compound; system; theory; remark; binding energy (positive if bound) relative to 2 separate atoms of interstitial H 5.0 Å into the amorphous SiO2 (Fermi level at the CBM of amorphous InGaZnO4) [eV]
an O vacancy with added 2 H near the interface of amorphous SiO2 on amorphous InGaZnO4 (model 2); 5.7 Å into the amorphous SiO2 from interface 2; r2SCAN meta-GGA; "one site in one model; includes a wider rearrangement of the stack; not checked against measurements"; 0.36